Computed values

cubic HfCoH7 (hafnium cobalt hydride) in F-43m by r2SCAN -> formation energy from the elements 0.0 eV/atom
rhombohedral Mn2Fe5O12 (manganese iron oxide) in R3 by r2SCAN+U -> formation energy from the elements -1.6 eV/atom
monoclinic Zn2Fe3MoO8 (zinc iron molybdenum oxide) in Cm by HSE06 -> formation energy from the elements -1.7 eV/atom
orthorhombic Hf2WCoB4 (hafnium tungsten cobalt boride) in Immm by PBE -> formation energy from the elements -0.4 eV/atom
monoclinic K2ZrSe3 (potassium zirconium selenide) in C2/m by PBE -> formation energy from the elements -1.4 eV/atom
tetragonal LiNiFe2O4 (lithium nickel iron oxide) in I-4m2 by r2SCAN -> formation energy from the elements -1.6 eV/atom
monoclinic Be3MgN8Si4 in P2_1 by PBEsol -> formation energy from the elements -1.3 eV/atom
tetragonal KNiCrF6 (potassium nickel chromium fluoride) in P4mm by r2SCAN+U -> formation energy from the elements -2.8 eV/atom
tetragonal MnIr3Pt2Cu2 intermetallic in P4mm by r2SCAN -> formation energy from the elements -0.2 eV/atom
triclinic Li9Fe5O14 (lithium iron oxide) in P-1 by r2SCAN+U -> formation energy from the elements -1.9 eV/atom
hexagonal Gd5Pb3 intermetallic in P6_3/mcm by r2SCAN -> formation energy from the elements -0.7 eV/atom
orthorhombic BeNb2O4 (beryllium niobium oxide) in Pmc2_1 by PBE -> formation energy from the elements -2.3 eV/atom
tetragonal Bi2IO4Y in P4/mmm by PBE -> formation energy from the elements -1.9 eV/atom
tetragonal ScOF (scandium oxyfluoride) in I4_1md by r2SCAN -> formation energy from the elements -3.9 eV/atom
trigonal KMgAlH6 (potassium magnesium aluminum hydride) in P312 by HSE06 -> formation energy from the elements -0.2 eV/atom
monoclinic MnBr (manganese monobromide) in C2/m by r2SCAN+U+rVV10 -> formation energy from the elements -0.7 eV/atom